Calculated properties

## orthorhombic N7NpPa3 in Cmcm
r²SCAN results
NN Np–N separation: 2.14 Å
NN Pa–N separation: 2.24 Å

## BaCa10Mg2 in Fmmm
r²SCAN results
NN Ca–Mg separation: 3.51 Å
dNN(Ca–Ca): 3.53 Å
NN Ba–Ca separation: 4.40 Å